DFT results

Formula & Symmetry & Theory & Result \\
\hline
BaAu2SnSe4 & I222 & r2SCAN meta-GGA & magnetic moment 0.00 Bohr magnetons per atom \\
Rh$_{2}$VSn & I4/mmm, tetragonal & r2SCAN meta-GGA & formation energy -0.49 eV/atom \\